compound & space group & system & theory & remark & result \\
\hline
CuPt-ordered Ga$_2$PAs(11$\bar{2}$0) slab & - & 5.9-Å-thick slab & PET-OMat-S (machine-learned potential) & - & surface formation energy 0.66 J/m^2 \\
YBi$_2$O$_4$Cl & P4/mmm & Cd$_\text{Bi}$ defect, 25% Cd-doped & TASK & doubtful & total magnetic moment per cell 1 μ_B \\
Ag$_5$CuSn$_2$ & Pm & - & DFT-PBEsol & - & D(E) averaged from about 0.4 eV below to about 0.4 eV above E$_F$ 0.263 states/eV per atom \\
B1 titanium(IV) carbide & - & - & revPBE & - & D(E) averaged from about 0.2 eV below to about 0.2 eV above E$_F$ 0.147 states/eV per atom \\
Nb5V2 & C2/m & (100) surface, 4.6 Å film & DFT-r2SCAN & - & computed bandgap 0.00 eV \\
germanium oxide & - & (101) film, thickness ≈ 7 Å, S substituted for the outermost O & PBE0@PBE & - & computed bandgap 2.63 eV \\
InGaS2 & P-6m2 & neutral Ga vacancy, 32-atom cell & PBE+D3(BJ) & - & average displacement of first-nearest-neighbor atoms away from the defect site 0.104 Å; maximum atomic displacement in the host lattice 1.015 Å \\
Ti2HfCN2 & P3m1 & - & DFT-PBE & - & D(E) averaged from about 0.4 eV below to about 0.4 eV above E$_F$ 0.359 states/eV per atom \\
Zr$_2$SSe$_2$Te & P3m1 & - & r²SCAN+D3(BJ) & - & D(E) averaged from about 0.4 eV below to about 0.4 eV above E$_F$ 0.328 states/eV per atom \\
Mg2AgCuAs2 & P-4m2, #115 & (001) slab, thickness t = 13.3 Å & DFT-PBE & - & WF 3.51 eV \\
Ga2SeS & P-3m1 & sheet, 1 layer & vdW-DF-C09 & doubtful: it includes the strain energy of another functional's geometry & ΔH$_f$ -0.61 eV per atom \\
Sc$_3$Al$_2$N$_5$ & Immm & - & DFT (LDA) & - & mean atomic volume 9.9 Å³/atom \\
AlB$_3$N$_4$ & Pm & - & HSE06@PBE & - & computed largest gap near E$_F$ 4.254 eV; computed HOMO-LUMO gap 4.254 eV \\
HfZrSiN$_4$ & I2$_1$2$_1$2$_1$ & - & DFT-PBEsol & - & computed bandgap 1.34 eV \\
YTaO4 & P21 & neutral Y interstitial, 24-atom cell & DFT-PBE & - & total magnetic moment per cell 1 μ_B; highest spin magnetic moment among all atomic sites 0.172 μ_B \\
WTe2 & Pmn21 & sheet, 1 layer & DFT-PBE & doubtful: it includes the strain energy of another functional's geometry & ΔH$_f$ -0.08 eV per atom \\